Computed values

Compound	Symmetry	System	Theory	Calculated Eg^dir [eV]
InBiTe2	R3m	(11-20) surface, 8.8 Å film	DFT-HSE06	1.312
MgFr₂F₄(100) slab	I4/mmm, #139	6.3 Å slab	DFT-r2SCAN	4.882
YHOSe	P21/m	(100) surface, 5.1 Å film	r²SCAN+D3(BJ)-ATM	3.099
Sc₄GeO₈	C2/m, #12	-	HISS	6.340